First-principles data

## CNZr2 (space group P4/mmm), neutral vacant C site, 32-atom cell, from the pure elements
DFT-PBE results
remark: doubtful: it includes the strain energy of another functional's geometry
formation energy: 1.18 eV

## wurtzite aluminium arsenide (space group P63mc), neutral interstitial Cu, 36-atom cell, Al-rich
PBE+D4 results
remark: doubtful: it includes the strain energy of another functional's geometry
formation energy: 1.99 eV

## cubic SrTiO3 (space group Pm-3m), neutral Sr vacancy, 35-atom cell, from the pure elements
DFT-PBEsol results
formation energy: 8.75 eV

## IrMoO5 (space group Amm2), neutral Mo vacancy, under +1.2% of biaxial strain in the (001) plane (on the ordered crystal's own axes), 28-atom cell, from the pure elements
DFT-PBEsol results
formation energy: 8.94 eV